Computed values

With optB88-vdW//rev-vdW-DF2, we obtain for the reaction SiCl4* → SiCl3* + Cl* on Ru/Si-terminated CsCl-type RuSi(110) precovered with 12.3 O per nm² (0.97 nm² cell) (remark: the same calculation in rev-vdW-DF2 missed its lab check on clean surfaces' barriers; the layer has a lower arrangement that the search missed; the surface itself rearranges; counts from the reactant's rearranged layer; the search may have missed a lower arrangement of the layer; may include a further rebuilding of the surface; only an estimate, as no saddle converged; DFT didn't follow the whole path) an apparent activation energy relative to the gas-phase reactant of 1.50 eV.

With r²SCAN, we obtain for layered hexagonal (held flat) Al0.75Sc0.25N with Ca on 2.08% of the cation sites and Si on 2.08% of the cation sites (stress-free, one quasi-random Al34Sc12SiCaN48 cell) (remark: not checked against measurements) a relative energy (wurtzite phase = 0) of 135.7 meV per formula unit.

With HISS, we obtain for an O vacancy with added 2 H near the interface of SiO2 on relaxed Si0.25Ge0.75(001) (distance from interface 1 into the amorphous SiO2: 0.0 Å) (remark: one site in one model; shallow levels aren't counted) a stable charge state across the Si0.25Ge0.75 band gap of 0.00 e.

With RPBE//rev-vdW-DF2, we obtain for the reaction Ta(N(CH3)2)5(g) + 31/9 [Al(CH3)2Cl]2(g) + 2 H2(g) → Al3Ta(s) + 4/9 Al(CH3)3(g) + 31/9 Al(CH3)Cl2(g) + 5 CH3NCH2(g) + 9 CH4(g) (remark: this method missed its lab check, putting depositions too far uphill) a ΔEel for the reaction of 1.45 eV, a reaction free energy at 200 °C with each gas at 1 bar of -6.68 eV, a reaction free energy at 300 °C with each gas at 1 bar of -8.28 eV and a reaction free energy at 400 °C with each gas at 1 bar of -9.85 eV.

With HSE06 on r2SCAN geometries, we obtain for an O atom (bonded to 1 In and 3 Zn; 2.74 Å from the defect) at interstitial H (charge -1; as a hydroxyl; nearest metals Zn at 2.4 Å, In at 2.5 Å, Zn at 2.8 Å, Zn at 2.8 Å and Zn at 2.9 Å) in amorphous In-Zn oxide (In:Zn = 2:1) (remark: such values missed their lab check; a learned potential made the glass; it may ionize in a larger cell; metals trap two of the electrons, and in HSE06 such forms are almost never as stable as charge +1; includes a lasting rearrangement of the glass) a NQCC C_Q for ¹⁷O of 2.73 MHz.

With RPBE on rescaled r2SCAN geometries, we obtain for a free-standing 1.32 nm thick (0001) film of NbSi2 (P6222) (6 atomic layers, 300 K, current along [10-10]) (remark: not checked against measurements) a ballistic conductance per unit width at E − EF = -0.2 eV of 7.85 G₀/nm, a ballistic conductance per unit width at E − EF = -0.1 eV of 8.53 G₀/nm, a ballistic conductance per unit width at E − EF = +0.1 eV of 7.37 G₀/nm and a ballistic conductance per unit width at E − EF = +0.2 eV of 7.71 G₀/nm.

With r²SCAN, we obtain for interstitial K in MgZn3Se4 (P-43m) (an ordered alloy) (remark: this charge state isn't settled) a QTAIM charge of the K atom with the defect in the -1 charge state of 0.74 e.

Calculations on the reaction PH3(g) → PH2* + H* (dissociative adsorption; PH2 goes to the Al rest atom and H to the Al adatom) at an adatom and the nearest rest atom (bare Al and bare Al) on clean AlN(0001)-2×2 with Al adatoms (1.00 nm² cell) with r2SCAN+rVV10 (remark: one fragment hasn't reached its own site; other bonds change too) yield a zero-point correction to the overall reaction energy from separated reactants to product of 0.06 eV.

Calculations on Mn diffusion via vacancies in Os (No. 194) (occupying the Os lattice site, associated with a missing Os atom) with PBEsol on r2SCAN geometries yield a m_Mn at the TS of 0.94 μB.

Calculations on SiH3Cl* → SiH2Cl* + H* on Ni/Si-terminated NiSi(111) with 1.9 (EtCp) per nm² already adsorbed (cell cross-section 1.54 nm^2) with optB88-vdW//rev-vdW-DF2 (remark: the same calculation in rev-vdW-DF2 missed its lab check on clean surfaces' barriers; an adsorbed state may be short-lived; no saddle, as the path falls straight to the products) yield an energy of the highest point on the proposed path relative to the adsorbed reactant of 0.17 eV.

Calculations on a V(As) center in AlAs (total magnetic moment 0 μB for q = +3 and 1 μB for q = +2) with DD-r2SCAN (remark: one charge is never the lowest (negative U); such values missed their lab check) yield a Franck–Condon shift dFC in charge state +3, from the geometry of charge state +2 of 0.59 eV, a HR factor, q = +3, starting at the q = +2 geometry of 29, an effective phonon frequency ħΩ for charge state +3 in the +3/+2 configuration coordinate diagram of 20 meV, a Franck–Condon shift dFC in charge state +2, from the geometry of charge state +3 of 0.47 eV, a HR factor, q = +2, starting at the q = +3 geometry of 23 and an effective phonon frequency ħΩ for charge state +2 in the +3/+2 configuration coordinate diagram of 19 meV.

Calculations on the reaction Hf-O + NH3 → Hf-NH2 + H-O of one molecule with one Hf-O bond in a-HfAl2O5 (for one 1.96 Å Hf–O bond selected for low product energy, attacked Hf coordinated by 6 O, leaving O by 2 Hf, Hf–O–Hf angle 139°) with transition-state theory on r2SCAN+rVV10 (remark: not checked against measurements; a learned potential made the glass; other bonds change too; includes the molecule's move from another atom, where it may react more easily; leaves out any barrier to the bond's final parting; no tunnelling or back reaction) yield a base-10 logarithm of the ZPE-inclusive rate prefactor in s⁻¹ at 25 °C of 15.1, a base-10 logarithm of the ZPE-inclusive rate prefactor in s⁻¹ at 400 °C of 13.9 and a base-10 logarithm of the ZPE-inclusive rate prefactor in s⁻¹ at 900 °C of 13.6.

Calculations on polar orthorhombic (Pca21) HfO2 with Pr on 6.25% of the cation sites and compensating vacancies on 1.56% of the O sites (stress-free, one quasi-random Hf30Pr2O63 cell, uniform polarization reversal with the polar and spacer layers swapping roles) with r2SCAN+rVV10 (remark: not checked against measurements) yield a ΔE between final and initial polarization states, E_final − E_initial, with dopants kept on their original sites of 26.2 meV per formula unit and a ferroelectric polarization Ps along c, half of the total reversal 2P_s of 48.0 μC/cm².

With PBEsol ΔSCF on r2SCAN+rVV10 geometries, we obtain for an F atom (in F2HOTi; bonded to Ti; accepting an H bond from O; one of 2 alike) of the adsorbed product of the step O-TiF3* + H2O → O-TiF2(OH)* + HF (earlier: TiF4 binds at O-H and loses F as HF) on surface-hydroxylated anatase TiO2(001) (4.7 OH_t/nm²) (adsorption density 0.78 nm⁻²) (remark: not checked against measurements; the real surface's full reconstruction is left out; the product may have lower forms) a F 1s core-level shift (CLS) from the line of F bound to Ti in gas-phase TiF4 of -2.80 eV.

With r2SCAN+rVV10 on rev-vdW-DF2 geometries, we obtain for an ordered monolayer of the carboxylic acid C13H23F3O2 (R-COOH → RCOO* + ½ H2, R = 12,12,12-trifluorododecyl) on adsorbate-free Al(111) surface (molecular coverage 3.63 nm⁻², 1 per periodic cell) (remark: not checked against measurements) a φ (uncoated substrate) of 4.17 eV.

Calculations on the TS of the protolysis Ga(C2H5)(OH)2(g) + H2O(g) → Ga(OH)3(g) + C2H6(g) (singlet pathway) with ωB97X-D3(BJ) yield an imag. freq. (abs. value) of 1445 cm⁻¹, a gallium–hydrogen interatomic distance for the additional bond joining the reactants of 1.83 Å, a Ga-H MBO (additional reactant–reactant bond) of 0.13 and a Hirshfeld charge of the first reactant fragment of 0.02 e.

Calculations on the reaction Ir(MeCp)(cod)* → Ir(MeCp)* + cod* on Ir(111) precovered with 3.7 NH per nm² (1.61 nm² cell, cod: 1,5-cyclooctadiene) with harmonic transition-state theory on RPBE//rev-vdW-DF2 (remark: the layer has a lower arrangement that the search missed; the layer rearranges into a higher form than its reference, and a lower one may exist; the search may have missed a lower arrangement of the layer; the path may rise further; only an estimate, as no saddle converged; may be too fast, as any rise to the separated fragments isn't counted; the reactant is unbound in this method, so this means little) yield a log10 of the forward rate constant in s⁻¹ at 200 °C of -12.5, a log10 of the forward rate constant in s⁻¹ at 300 °C of -7.8 and a log10 of the forward rate constant in s⁻¹ at 400 °C of -4.6.

Calculations on Sb at the Σ19 (116)[1-10] symmetric tilt grain boundary in bcc Mo (substituting for Mo 1.6 Å from the boundary plane, one solute atom per 0.61 nm²) with r²SCAN (remark: this method missed its lab check) yield an energy of the segregated solute minus that of the solute on a substitutional site in bulk Mo of -1.21 eV.

With r2SCAN+rVV10, we obtain for a vacuum-separated ZrO2 (011) slab containing 8 cation planes and constructed from the non-centrosymmetric orthorhombic structure (space group Pca2_1) (polar c axis, coverage of 1 NH3 per 38 Å² on each face) (remark: not checked against measurements; the bare film is only metastable; it may have no barrier to the lower form; sensitive to the arrangement of H; only metastable) a Δ(E_vac − E_VBM) relative to the bare film (bulk VBM, mean of the two faces) of 0.36 eV.

Calculations on the ligand transfer F* + BCl3 → Cl* + BFCl2, which hands Cl to a top Mg atom (originally bonded to 5 F) on MgF2(110) (1.58 nm^2 surface supercell) with RPBE//r2SCAN+rVV10 (remark: not checked against measurements; the ligand ends on another atom) yield a reaction energy from the most strongly bound state found to the separated products of -0.04 eV.

Calculations on an ordered monolayer of the phosphonic acid C11H23O3P (R-PO(OH)2 → RPO3H* + ½ H2, R = undec-10-enyl) on adsorbate-free W(110) surface (molecular coverage 4.72 nm⁻², 1 per periodic cell) with rev-vdW-DF2 (remark: this kind of calculation missed its lab check) yield a d_SAM (top uncoated-surface atom to top adsorbate atom, excl. H) of 14.7 Å.

With G0W0@ωB97X-D3(BJ)//ωB97X-D3(BJ), we obtain for gaseous TiCpBr2 (name: dibromo(cyclopentadienyl)titanium) (remark: not checked against measurements) a binding energy of occupied level 7, counted from the highest, with levels of like energy grouped of 11.2 eV, a binding energy of occupied level 8, counted from the highest, with levels of like energy grouped of 11.5 eV, a binding energy of occupied level 9, counted from the highest, with levels of like energy grouped of 11.6 eV, a binding energy of occupied level 10, counted from the highest, with levels of like energy grouped of 14.0 eV, a binding energy of occupied level 11, counted from the highest, with levels of like energy grouped of 14.3 eV and a binding energy of occupied level 12, counted from the highest, with levels of like energy grouped of 14.6 eV.

With RPBE, we obtain for In at the Ir(111)/TiN(111) coincidence interface with Ti-terminated TiN (one solute atom per 1.02 nm², with TiN strained 0.8% and 0.8% to fit a 16:13 surface-cell match at 13.9° rotation) (remark: the same calculation in r2SCAN missed its lab check; an idealized interface, with no sites tried inside the TiN; the conductor would break within itself first) a Rice-Wang change in work of separation per solute atom, solute on the Ir fracture surface (negative if embrittling) of -1.75 eV.

Calculations on the antipolar Pbca phase of Hf0.5Zr0.5O2 with Ga substituted on 12.5% of the cation sites and 3.12% of the O sites vacant for charge compensation (polar-phase (111) in-plane lattice, ε∥ = -2%, this phase in its lowest-energy epitaxial orientation, single quasirandom Hf14Zr14Ga4O62 supercell) with HSE06 on r2SCAN+rVV10 geometries (remark: not checked against measurements) yield a theoretical band-gap energy (counting any defect levels) of 5.50 eV.

Calculations on one additional O atom incorporated in an amorphous Pd80Si20 matrix (in one cell, at the most stable site, with nearby atoms Si 1.66, Pd 2.23, Pd 2.27, Pd 2.44 Å away, without zero-point energy) with r²SCAN (remark: not checked against measurements; a learned potential made the glass) yield an energy of solution per solute atom at the most favorable site with respect to gas-phase triplet O2 of -0.91 eV.

Calculations on an O atom (bonded to 1 In and 2 Ga; 3.16 Å from the defect) at an O vacancy holding one H (charge -1; as H on metal; the missing O was bonded to 3 In and 1 Ga; nearest metals In at 1.6 Å, Ga at 1.7 Å, In at 2.4 Å, In at 2.4 Å and Ga at 3.6 Å) in amorphous oxide of In and Ga in the atomic ratio 1:1 with r²SCAN (remark: not checked against measurements; a learned potential made the glass; metals trap two of the electrons, and in HSE06 such forms are almost never as stable as charge +1; without the cell's charged background, about 0.2 eV higher per unit of positive charge; with the core hole its sign may differ) yield an O 1s BE shift (initial state only) vs. mean O BE of the defect-free film of 0.41 eV and a ΔEB(O 1s, initial state) with respect to the same site in the defect-free cell of -0.25 eV.

Calculations on the recoil ejection of Mg from the surface of initially bare MgO(100), then modified (O replaced by 2 F: 11.4 per nm²) (kick along the outward normal to the Mg atom, which has 5 Mg-F bonds to the surface and lies 0.45 Å below the highest atom, 1.41 nm² cell at 0 K) with r2SCAN molecular dynamics (remark: not checked against measurements) yield an estimated kinetic energy remaining in the outward motion of Mg once free of the surface, given a recoil of 15.9 eV of 0.41 eV and an estimated kinetic energy remaining in the outward motion of Mg once free of the surface, given a recoil of 19.8 eV of 4.84 eV.

With PBE0-D3(BJ) on r2SCAN+rVV10 geometries, we obtain for the reaction Se-Se + H2 → Se-H + H-Se of one molecule with one Se-Se bond in a-GeSe2 (chosen typical bond 2.34 Å, attacked Se 1×Se + 1×Ge, leaving Se 1×Se + 1×Ge at 102° to the bond) (remark: barely checked against measurements; a learned potential made the glass; other bonds change too; probably about 0.2 eV too low, to judge by coupled cluster on molecules) a transition-state energy relative to the gas-phase molecule and pristine glass of 2.10 eV and a barrier to reaction from the molecule's energetically most favourable state beside the bond of 2.06 eV.

With HSE06, we obtain for an interfacial Ge dangling bond (O₂Ge back-bonds) at the Ge(001)/GeO2 interface, structural model 2 (1.1 Å into the amorphous GeO2 from interface 1, total charge 0, reaction: Ge-H + H′2 → Ge-H′ + HH′) (remark: one path at one site in one model; not checked against measurements) an activation energy of the forward reaction of 2.77 eV, a backward barrier of 2.30 eV and an energy difference between final and initial states, E_f − Ei of 0.47 eV.

Calculations on interstitial W in stibnite Sb2S3 (Pnma) (in the growth that favours it most, with chemical potentials relative to the elements of -1.68 eV for W) with r2SCAN+rVV10 with HSE06 band edges (remark: a lower state may be missing; not checked against measurements) yield a defect formation energy ΔHD,q (q = +5, EF = EV) of -1.27 eV, a defect formation energy ΔHD,q (q = +4, EF = EV) of -0.40 eV, a defect formation energy ΔHD,q (q = +3, EF = EV) of 0.48 eV, a defect formation energy ΔHD,q (q = +1, EF = EV) of 2.69 eV, a defect formation energy ΔHD,q (q = 0, EF = EV) of 3.77 eV and a defect formation energy ΔHD,q (q = -1, EF = EV) of 5.21 eV.

Calculations on a Ga atom (bonded to 5 O; 3.85 Å from the defect) at an O vacancy (charge +2; the missing O was bonded to 2 In and 1 Zn; nearest metals In at 2.3 Å, Zn at 2.6 Å, Zn at 2.8 Å, In at 2.9 Å and Zn at 3.2 Å) in amorphous In-Ga-Zn oxide (In:Ga:Zn = 2:1:2) with r²SCAN (remark: such values missed their lab check; a learned potential made the glass) yield a ⁷¹Ga NMR quadrupolar coupling parameter C_Q of -18.5 MHz and an asymmetry parameter of the nuclear quadrupole interaction of 0.13.

With RPBE//rev-vdW-DF2, we obtain for the reaction CH3N(CH)CH2* → CH3NCH2* + CH* on Pt(111) a transition-state energy relative to the adsorbed reactant of 1.60 eV.